DFT results

Formula	System	Method	Remark	Result
amorphous ternary oxide containing indium and zinc in a mole ratio of 5 to 1	O atom (bonded to 3 In at 2.09 to 2.13 Å) (the higher in coupling of 2 such), pristine, quenched model 6	HSE06 on r2SCAN geometries	such values missed their lab check; a learned potential made the glass	C_Q (e²qQ/h) of ¹⁷O 5.87 MHz
amorphous In-Ga-Zn oxide (In:Ga:Zn = 3:2:1)	O atom (bonded to 2 In and 1 Ga; 2.87 Å from the defect) at interstitial H (charge -1; as H on metal; nearest metals Zn at 1.7 Å, In at 2.0 Å, Ga at 3.0 Å, In at 3.3 Å and Zn at 3.4 Å)	DFT (r2SCAN)	such values missed their lab check; a learned potential made the glass; usually not the lowest form at this charge; includes a lasting rearrangement of the glass	C_Q (e²qQ/h) of ¹⁷O 4.96 MHz; η_Q 0.24
amorphous ternary oxide containing indium and gallium in a mole ratio of 1 to 5	O atom (bonded to 2 In and 2 Ga at 1.93 to 2.40 Å), pristine, quenched model 7	DFT (r2SCAN)	such values missed their lab check; a learned potential made the glass; the sign means little, as η is near 1	C_Q (e²qQ/h) of ¹⁷O 2.64 MHz; η_Q 1
a-In–Ga–Zn–O with cation ratio In:Ga:Zn = 2:3:1	O atom (bonded to 3 In and 1 Ga; 3.90 Å from the defect) at an O vacancy holding two H (charge +2; as one H on metal and a hydroxyl; the missing O was bonded to 2 In and 1 Ga; nearest metals Ga at 1.8 Å, In at 2.1 Å, In at 2.5 Å, Ga at 2.9 Å and Zn at 3.1 Å)	HSE06 on r2SCAN geometries	such values missed their lab check; a learned potential made the glass	C_Q (e²qQ/h) of ¹⁷O -1.08 MHz